DFT results

Task: estimate the DFT-r2SCAN result for BaLaAg2 (P4/mmm).
Answer: mean Bader charge on barium atoms 1.11 e, mean Bader charge on lanthanum atoms 1.35 e and mean Bader charge on silver atoms -1.23 e